Relaxed structures from a DFT study of interstitial H at the threading edge (a-type) dislocation in AlN (P63mc)

They can include metastable forms and reference structures, such as a clean host or a free molecule. Learned potentials proposed many of the starting structures, and made any amorphous part.

The defect in the perfect supercell (Al336HN336, charge +3), relaxed in r2SCAN:
673
Lattice="17.088 -18.8346 0 20.1949 18.8346 0 0 0 9.9566" pbc="T T T"
Al 34.177 1.8 0.002
Al 32.484 -0.878 0.063
Al 35.87 -0.878 0.063
N 17.089 -17.045 1.886
N 15.535 -14.355 1.887
N 18.643 -14.353 1.885
N 21.75 -14.351 1.884
N 10.876 -11.663 1.884
N 13.982 -11.663 1.885
N 17.089 -11.663 1.885
N 20.196 -11.662 1.884
N 23.303 -11.66 1.883
N 9.323 -8.971 1.884
N 12.429 -8.971 1.885
N 15.536 -8.971 1.885
N 18.642 -8.971 1.884
N 21.748 -8.97 1.883
N 24.855 -8.969 1.882
N 7.77 -6.279 1.884
N 10.877 -6.28 1.884
N 13.983 -6.279 1.884
N 17.089 -6.279 1.884
N 20.195 -6.279 1.883
N 23.301 -6.279 1.882
N 26.408 -6.278 1.881
N 29.515 -6.277 1.88
N 6.218 -3.588 1.884
N 9.324 -3.588 1.884
N 12.43 -3.588 1.884
N 15.536 -3.588 1.884
N 18.641 -3.588 1.883
N 21.747 -3.587 1.883
N 24.853 -3.588 1.882
N 27.959 -3.587 1.882
N 31.064 -3.585 1.884
N 1.561 -0.898 1.887
N 4.666 -0.897 1.885
N 7.772 -0.896 1.884
N 10.877 -0.896 1.884
N 13.983 -0.896 1.884
N 17.088 -0.896 1.883
N 20.194 -0.896 1.883
N 23.299 -0.896 1.882
N 26.405 -0.896 1.883
N 29.511 -0.898 1.886
N 32.613 -0.901 1.916
N 35.742 -0.901 1.916
N 3.11 1.792 1.885
N 6.217 1.794 1.884
N 9.324 1.795 1.884
N 12.43 1.796 1.883
N 15.536 1.796 1.883
N 18.642 1.796 1.883
N 21.748 1.795 1.882
N 24.854 1.794 1.882
N 27.961 1.793 1.884
N 31.07 1.79 1.885
N 34.177 1.787 1.895
N 7.769 4.485 1.884
N 10.876 4.486 1.883
N 13.983 4.487 1.882
N 17.089 4.488 1.882
N 20.195 4.487 1.882
N 23.302 4.486 1.882
N 26.409 4.484 1.883
N 29.517 4.482 1.884
N 32.624 4.48 1.887
N 9.322 7.176 1.882
N 12.429 7.178 1.881
N 15.536 7.18 1.88
N 18.642 7.18 1.88
N 21.749 7.178 1.881
N 24.856 7.175 1.882
N 27.964 7.173 1.883
N 10.875 9.867 1.881
N 13.983 9.871 1.879
N 17.089 9.874 1.879
N 20.195 9.871 1.88
N 23.303 9.866 1.882
N 26.411 9.865 1.883
N 15.537 12.568 1.876
N 18.641 12.568 1.876
N 21.751 12.557 1.881
N 24.858 12.556 1.883
N 20.202 15.249 1.885
N 23.307 15.247 1.884
N 17.089 15.275 1.865
Al 13.982 -15.244 2.481
Al 17.092 -15.245 2.477
Al 20.198 -15.247 2.474
Al 12.429 -12.558 2.475
Al 15.536 -12.558 2.475
Al 18.643 -12.558 2.474
Al 21.75 -12.558 2.472
Al 10.876 -9.868 2.472
Al 13.983 -9.869 2.473
Al 17.089 -9.869 2.473
Al 20.196 -9.868 2.472
Al 23.303 -9.867 2.471
Al 26.41 -9.866 2.47
Al 9.323 -7.177 2.472
Al 12.43 -7.177 2.472
Al 15.536 -7.178 2.472
Al 18.642 -7.177 2.472
Al 21.749 -7.176 2.471
Al 24.855 -7.176 2.47
Al 27.961 -7.176 2.47
Al 4.667 -4.486 2.473
Al 7.771 -4.485 2.472
Al 10.877 -4.485 2.472
Al 13.983 -4.486 2.472
Al 17.089 -4.485 2.471
Al 20.195 -4.485 2.471
Al 23.301 -4.485 2.47
Al 26.405 -4.486 2.471
Al 29.507 -4.488 2.473
Al 3.12 -1.796 2.477
Al 6.22 -1.795 2.473
Al 9.325 -1.794 2.472
Al 12.43 -1.794 2.472
Al 15.536 -1.793 2.471
Al 18.642 -1.793 2.471
Al 21.747 -1.793 2.47
Al 24.851 -1.794 2.471
Al 27.952 -1.796 2.475
Al 31.044 -1.803 2.496
Al 34.177 -1.786 2.5
Al 1.561 0.898 2.478
Al 4.666 0.897 2.474
Al 7.771 0.897 2.472
Al 10.877 0.898 2.471
Al 13.983 0.898 2.471
Al 17.089 0.899 2.47
Al 20.195 0.898 2.47
Al 23.301 0.898 2.47
Al 26.406 0.897 2.472
Al 29.51 0.898 2.477
Al 32.619 0.911 2.493
Al 35.736 0.91 2.493
Al 6.217 3.587 2.472
Al 9.324 3.589 2.471
Al 12.43 3.59 2.47
Al 15.536 3.59 2.47
Al 18.642 3.591 2.47
Al 21.748 3.59 2.47
Al 24.855 3.589 2.471
Al 27.961 3.588 2.473
Al 31.068 3.589 2.476
Al 7.769 6.278 2.471
Al 10.877 6.28 2.47
Al 13.984 6.282 2.469
Al 17.089 6.282 2.469
Al 20.195 6.282 2.469
Al 23.302 6.28 2.47
Al 26.41 6.278 2.471
Al 29.517 6.277 2.473
Al 12.43 8.972 2.469
Al 15.536 8.973 2.468
Al 18.642 8.973 2.468
Al 21.749 8.972 2.469
Al 24.857 8.969 2.47
Al 27.964 8.967 2.471
Al 13.981 11.662 2.468
Al 17.089 11.664 2.468
Al 20.197 11.662 2.469
Al 23.306 11.658 2.471
Al 26.412 11.658 2.471
Al 21.759 14.346 2.475
Al 15.527 14.354 2.467
Al 18.651 14.354 2.468
Al 20.222 17.031 2.497
N 13.982 -15.252 4.38
N 17.09 -15.25 4.376
N 20.197 -15.249 4.374
N 12.429 -12.56 4.375
N 15.536 -12.56 4.375
N 18.642 -12.559 4.374
N 21.749 -12.558 4.373
N 10.876 -9.869 4.373
N 13.983 -9.869 4.374
N 17.089 -9.869 4.374
N 20.195 -9.868 4.373
N 23.302 -9.867 4.372
N 26.409 -9.866 4.371
N 9.324 -7.177 4.373
N 12.43 -7.177 4.373
N 15.536 -7.177 4.373
N 18.642 -7.177 4.373
N 21.748 -7.176 4.372
N 24.854 -7.176 4.371
N 27.961 -7.175 4.37
N 4.665 -4.486 4.373
N 7.771 -4.486 4.373
N 10.877 -4.486 4.373
N 13.983 -4.486 4.373
N 17.089 -4.486 4.373
N 20.194 -4.485 4.372
N 23.3 -4.485 4.371
N 26.407 -4.485 4.371
N 29.514 -4.484 4.372
N 3.113 -1.795 4.375
N 6.219 -1.795 4.373
N 9.324 -1.795 4.373
N 12.43 -1.794 4.373
N 15.536 -1.794 4.373
N 18.641 -1.794 4.372
N 21.747 -1.794 4.372
N 24.852 -1.794 4.371
N 27.958 -1.794 4.373
N 31.061 -1.796 4.384
N 34.177 -1.795 4.396
N 1.556 0.895 4.377
N 4.664 0.896 4.374
N 7.77 0.896 4.373
N 10.877 0.897 4.373
N 13.983 0.898 4.372
N 17.089 0.898 4.372
N 20.195 0.898 4.372
N 23.301 0.897 4.371
N 26.407 0.897 4.372
N 29.515 0.896 4.376
N 32.622 0.898 4.385
N 35.733 0.898 4.385
N 6.216 3.587 4.373
N 9.323 3.588 4.373
N 12.43 3.589 4.372
N 15.536 3.59 4.371
N 18.642 3.59 4.371
N 21.748 3.589 4.371
N 24.855 3.588 4.372
N 27.963 3.587 4.373
N 31.07 3.585 4.376
N 7.768 6.278 4.372
N 10.876 6.28 4.371
N 13.983 6.281 4.37
N 17.089 6.281 4.37
N 20.195 6.281 4.37
N 23.302 6.279 4.371
N 26.41 6.278 4.372
N 29.517 6.276 4.373
N 12.429 8.971 4.369
N 15.536 8.973 4.369
N 18.642 8.973 4.369
N 21.749 8.971 4.37
N 24.857 8.969 4.372
N 27.964 8.967 4.373
N 13.982 11.663 4.368
N 17.089 11.665 4.368
N 20.197 11.662 4.369
N 23.305 11.659 4.371
N 26.412 11.658 4.372
N 21.753 14.35 4.373
N 15.534 14.353 4.364
N 18.645 14.352 4.364
N 20.206 17.038 4.384
Al 17.089 15.227 4.945
Al 17.098 -17.038 4.968
Al 15.537 -14.351 4.966
Al 18.645 -14.351 4.963
Al 21.751 -14.351 4.962
Al 10.876 -11.662 4.962
Al 13.983 -11.662 4.963
Al 17.089 -11.662 4.963
Al 20.196 -11.661 4.962
Al 23.303 -11.661 4.96
Al 9.324 -8.971 4.961
Al 12.43 -8.972 4.962
Al 15.536 -8.971 4.962
Al 18.642 -8.971 4.961
Al 21.749 -8.97 4.96
Al 24.856 -8.969 4.959
Al 7.771 -6.28 4.961
Al 10.877 -6.28 4.961
Al 13.983 -6.28 4.961
Al 17.089 -6.28 4.961
Al 20.195 -6.279 4.96
Al 23.302 -6.279 4.959
Al 26.407 -6.279 4.959
Al 29.513 -6.28 4.959
Al 6.219 -3.589 4.961
Al 9.324 -3.589 4.961
Al 12.43 -3.588 4.961
Al 15.536 -3.588 4.961
Al 18.642 -3.588 4.96
Al 21.748 -3.588 4.96
Al 24.853 -3.588 4.96
Al 27.957 -3.589 4.961
Al 31.062 -3.593 4.963
Al 1.568 -0.896 4.969
Al 4.668 -0.897 4.963
Al 7.772 -0.897 4.961
Al 10.877 -0.897 4.961
Al 13.983 -0.896 4.96
Al 17.089 -0.896 4.96
Al 20.195 -0.896 4.96
Al 23.3 -0.896 4.96
Al 26.403 -0.896 4.961
Al 29.503 -0.895 4.967
Al 32.607 -0.893 4.956
Al 35.748 -0.893 4.956
Al 3.113 1.794 4.964
Al 6.218 1.793 4.962
Al 9.324 1.794 4.961
Al 12.43 1.795 4.96
Al 15.536 1.796 4.96
Al 18.642 1.796 4.959
Al 21.749 1.795 4.959
Al 24.854 1.795 4.96
Al 27.958 1.795 4.962
Al 31.062 1.797 4.968
Al 34.177 1.796 4.973
Al 7.769 4.484 4.961
Al 10.876 4.486 4.96
Al 13.983 4.487 4.959
Al 17.089 4.488 4.959
Al 20.196 4.487 4.959
Al 23.303 4.486 4.959
Al 26.409 4.485 4.96
Al 29.515 4.484 4.963
Al 32.623 4.484 4.965
Al 9.322 7.175 4.959
Al 12.429 7.177 4.958
Al 15.536 7.179 4.958
Al 18.643 7.178 4.958
Al 21.75 7.177 4.958
Al 24.857 7.175 4.96
Al 27.964 7.174 4.961
Al 10.875 9.866 4.958
Al 13.982 9.867 4.957
Al 17.089 9.867 4.957
Al 20.197 9.867 4.958
Al 23.304 9.865 4.959
Al 26.412 9.865 4.96
Al 15.533 12.553 4.956
Al 18.645 12.553 4.957
Al 21.753 12.554 4.96
Al 24.859 12.555 4.96
Al 20.204 15.241 4.963
Al 23.309 15.245 4.963
N 17.089 15.221 6.85
N 17.093 -17.045 6.869
N 15.535 -14.356 6.866
N 18.643 -14.353 6.864
N 21.75 -14.351 6.863
N 10.876 -11.663 6.863
N 13.982 -11.663 6.864
N 17.089 -11.663 6.863
N 20.196 -11.662 6.863
N 23.303 -11.66 6.862
N 9.323 -8.971 6.862
N 12.429 -8.971 6.863
N 15.536 -8.971 6.863
N 18.642 -8.971 6.862
N 21.748 -8.97 6.862
N 24.855 -8.969 6.86
N 7.77 -6.279 6.862
N 10.877 -6.28 6.863
N 13.983 -6.28 6.863
N 17.089 -6.279 6.862
N 20.195 -6.279 6.862
N 23.301 -6.279 6.861
N 26.408 -6.279 6.859
N 29.515 -6.278 6.858
N 6.218 -3.588 6.862
N 9.324 -3.588 6.862
N 12.43 -3.588 6.862
N 15.536 -3.588 6.862
N 18.641 -3.588 6.862
N 21.747 -3.587 6.861
N 24.853 -3.588 6.86
N 27.96 -3.588 6.861
N 31.067 -3.589 6.863
N 1.56 -0.898 6.867
N 4.667 -0.897 6.862
N 7.772 -0.897 6.862
N 10.877 -0.896 6.862
N 13.983 -0.896 6.862
N 17.088 -0.896 6.861
N 20.194 -0.896 6.861
N 23.299 -0.896 6.86
N 26.405 -0.896 6.861
N 29.511 -0.898 6.866
N 32.619 -0.904 6.861
N 35.736 -0.904 6.861
N 3.111 1.792 6.864
N 6.217 1.794 6.863
N 9.324 1.795 6.862
N 12.43 1.795 6.861
N 15.536 1.796 6.861
N 18.642 1.796 6.861
N 21.748 1.795 6.861
N 24.854 1.794 6.861
N 27.961 1.793 6.863
N 31.067 1.79 6.869
N 34.177 1.784 6.875
N 7.769 4.485 6.862
N 10.876 4.486 6.861
N 13.983 4.487 6.86
N 17.089 4.487 6.86
N 20.195 4.487 6.86
N 23.302 4.486 6.861
N 26.409 4.484 6.861
N 29.517 4.482 6.863
N 32.625 4.479 6.866
N 9.322 7.175 6.861
N 12.429 7.177 6.86
N 15.536 7.179 6.859
N 18.642 7.179 6.859
N 21.749 7.177 6.86
N 24.856 7.175 6.861
N 27.964 7.173 6.862
N 10.874 9.866 6.859
N 13.982 9.868 6.858
N 17.089 9.87 6.857
N 20.196 9.868 6.859
N 23.304 9.866 6.86
N 26.411 9.865 6.861
N 15.533 12.558 6.858
N 18.645 12.558 6.859
N 21.752 12.556 6.859
N 24.859 12.556 6.861
N 20.199 15.245 6.864
N 23.307 15.246 6.862
Al 34.177 -1.829 7.301
Al 23.303 -9.867 7.449
Al 26.41 -9.866 7.448
Al 9.323 -7.177 7.45
Al 18.642 -7.177 7.45
Al 21.749 -7.176 7.449
Al 24.855 -7.176 7.448
Al 27.96 -7.176 7.447
Al 17.089 -4.485 7.45
Al 20.195 -4.485 7.449
Al 23.301 -4.485 7.449
Al 26.405 -4.486 7.449
Al 29.507 -4.489 7.448
Al 12.43 -1.794 7.45
Al 15.536 -1.793 7.45
Al 18.642 -1.793 7.449
Al 21.747 -1.793 7.449
Al 24.851 -1.794 7.449
Al 27.952 -1.796 7.449
Al 31.055 -1.799 7.447
Al 10.877 0.898 7.45
Al 13.983 0.898 7.449
Al 17.089 0.899 7.449
Al 20.195 0.898 7.448
Al 23.301 0.898 7.449
Al 32.614 0.899 7.445
Al 35.741 0.899 7.445
Al 9.324 3.588 7.449
Al 12.43 3.59 7.449
Al 15.536 3.59 7.448
Al 18.642 3.59 7.448
Al 21.749 3.59 7.448
Al 24.855 3.588 7.449
Al 7.769 6.278 7.449
Al 10.877 6.28 7.448
Al 13.983 6.281 7.447
Al 17.089 6.282 7.447
Al 20.195 6.281 7.447
Al 23.302 6.28 7.448
Al 26.41 6.278 7.449
Al 12.429 8.97 7.447
Al 15.536 8.972 7.447
Al 18.643 8.972 7.447
Al 21.75 8.97 7.448
Al 24.857 8.969 7.449
Al 27.964 8.967 7.45
Al 13.978 11.658 7.446
Al 17.089 11.659 7.445
Al 20.2 11.658 7.447
Al 23.306 11.658 7.449
Al 26.412 11.658 7.449
Al 15.524 14.341 7.442
Al 18.654 14.341 7.443
Al 21.759 14.346 7.449
Al 20.211 17.036 7.448
Al 13.982 -15.248 7.456
Al 17.092 -15.245 7.453
Al 20.199 -15.247 7.452
Al 12.429 -12.559 7.452
Al 15.536 -12.559 7.452
Al 18.643 -12.558 7.452
Al 21.75 -12.558 7.45
Al 10.877 -9.869 7.451
Al 13.983 -9.869 7.451
Al 17.089 -9.869 7.451
Al 20.196 -9.868 7.45
Al 12.43 -7.178 7.45
Al 15.536 -7.178 7.45
Al 4.667 -4.486 7.45
Al 7.771 -4.485 7.45
Al 10.877 -4.485 7.45
Al 13.983 -4.486 7.45
Al 3.119 -1.796 7.451
Al 6.22 -1.795 7.451
Al 9.325 -1.794 7.45
Al 1.564 0.897 7.455
Al 4.666 0.897 7.452
Al 7.771 0.897 7.45
Al 26.405 0.897 7.45
Al 29.508 0.897 7.454
Al 6.217 3.587 7.451
Al 27.961 3.588 7.451
Al 31.068 3.589 7.452
Al 29.517 6.277 7.451
H 34.177 -0.698 9.027
N 26.409 -9.866 9.349
N 24.854 -7.176 9.349
N 27.961 -7.175 9.348
N 23.299 -4.486 9.35
N 26.404 -4.486 9.349
N 29.51 -4.487 9.348
N 21.746 -1.794 9.35
N 24.85 -1.795 9.349
N 27.948 -1.797 9.349
N 34.177 -1.692 9.313
N 20.194 0.898 9.35
N 23.301 0.898 9.35
N 15.536 3.59 9.35
N 18.642 3.59 9.349
N 21.748 3.589 9.35
N 10.876 6.28 9.35
N 13.983 6.282 9.349
N 17.089 6.283 9.348
N 20.195 6.282 9.349
N 23.302 6.28 9.35
N 12.43 8.973 9.348
N 15.537 8.976 9.347
N 18.642 8.976 9.347
N 21.748 8.973 9.349
N 24.857 8.968 9.35
N 13.984 11.67 9.347
N 17.089 11.673 9.345
N 20.194 11.67 9.348
N 23.306 11.659 9.349
N 21.756 14.347 9.349
N 15.54 14.381 9.346
N 18.638 14.38 9.347
N 13.982 -15.257 9.357
N 17.087 -15.251 9.353
N 20.196 -15.249 9.352
N 12.43 -12.561 9.353
N 15.535 -12.561 9.353
N 18.642 -12.56 9.352
N 21.749 -12.558 9.351
N 10.877 -9.869 9.352
N 13.983 -9.869 9.352
N 17.088 -9.869 9.352
N 20.195 -9.868 9.351
N 23.302 -9.867 9.351
N 9.324 -7.177 9.351
N 12.43 -7.178 9.352
N 15.536 -7.177 9.352
N 18.642 -7.177 9.351
N 21.748 -7.176 9.351
N 4.667 -4.487 9.35
N 7.772 -4.487 9.351
N 10.877 -4.486 9.351
N 13.983 -4.486 9.351
N 17.088 -4.486 9.351
N 20.194 -4.485 9.351
N 3.123 -1.798 9.351
N 6.222 -1.796 9.351
N 9.325 -1.795 9.351
N 12.43 -1.794 9.351
N 15.536 -1.794 9.351
N 18.641 -1.794 9.35
N 31.039 -1.803 9.353
N 1.556 0.893 9.356
N 4.664 0.895 9.352
N 7.771 0.896 9.351
N 10.877 0.897 9.351
N 13.983 0.898 9.351
N 17.089 0.898 9.35
N 26.407 0.896 9.351
N 29.515 0.894 9.355
N 32.628 0.871 9.36
N 35.727 0.871 9.36
N 6.216 3.587 9.351
N 9.323 3.588 9.351
N 12.43 3.589 9.35
N 24.855 3.588 9.35
N 27.963 3.586 9.351
N 31.072 3.584 9.353
N 7.768 6.278 9.351
N 26.41 6.277 9.35
N 29.518 6.275 9.351
N 27.965 8.967 9.351
N 26.413 11.658 9.351
N 20.227 17.032 9.354
Al 17.1 -17.034 9.944
Al 15.536 -14.35 9.945
Al 18.644 -14.351 9.942
Al 21.751 -14.351 9.94
Al 10.876 -11.662 9.94
Al 13.983 -11.662 9.941
Al 17.089 -11.662 9.941
Al 20.196 -11.662 9.94
Al 23.303 -11.661 9.939
Al 9.324 -8.971 9.939
Al 12.43 -8.972 9.94
Al 15.536 -8.971 9.94
Al 18.642 -8.971 9.939
Al 21.749 -8.971 9.938
Al 24.855 -8.97 9.938
Al 7.771 -6.28 9.939
Al 10.877 -6.28 9.939
Al 13.983 -6.28 9.939
Al 17.089 -6.28 9.939
Al 20.195 -6.28 9.938
Al 23.301 -6.279 9.938
Al 26.406 -6.28 9.937
Al 29.511 -6.281 9.938
Al 6.22 -3.589 9.94
Al 9.325 -3.589 9.939
Al 12.431 -3.588 9.939
Al 15.536 -3.588 9.939
Al 18.642 -3.588 9.938
Al 21.747 -3.588 9.938
Al 24.852 -3.588 9.938
Al 27.953 -3.591 9.939
Al 31.048 -3.596 9.945
Al 1.591 -0.897 9.945
Al 4.674 -0.898 9.941
Al 7.773 -0.897 9.94
Al 10.878 -0.897 9.939
Al 13.983 -0.896 9.939
Al 17.089 -0.896 9.938
Al 20.194 -0.896 9.938
Al 23.298 -0.896 9.938
Al 26.397 -0.897 9.94
Al 29.48 -0.896 9.944
Al 3.114 1.795 9.943
Al 6.218 1.793 9.94
Al 9.324 1.794 9.939
Al 12.43 1.795 9.938
Al 15.536 1.796 9.938
Al 18.642 1.796 9.938
Al 21.748 1.796 9.938
Al 24.854 1.795 9.938
Al 27.957 1.796 9.941
Al 31.06 1.801 9.943
Al 7.769 4.484 9.939
Al 10.877 4.486 9.938
Al 13.983 4.488 9.937
Al 17.09 4.489 9.937
Al 20.196 4.488 9.937
Al 23.302 4.486 9.938
Al 26.409 4.485 9.939
Al 29.515 4.484 9.941
Al 32.624 4.484 9.944
Al 9.322 7.175 9.938
Al 12.43 7.179 9.937
Al 15.536 7.18 9.936
Al 18.642 7.18 9.936
Al 21.749 7.178 9.937
Al 24.857 7.175 9.938
Al 27.965 7.173 9.939
Al 10.874 9.866 9.937
Al 13.983 9.87 9.936
Al 17.089 9.872 9.935
Al 20.196 9.87 9.936
Al 23.305 9.865 9.938
Al 26.412 9.864 9.938
Al 15.535 12.56 9.935
Al 18.643 12.56 9.936
Al 21.756 12.553 9.939
Al 24.861 12.554 9.939
Al 17.089 15.224 9.945
Al 20.218 15.239 9.945
Al 23.314 15.243 9.941
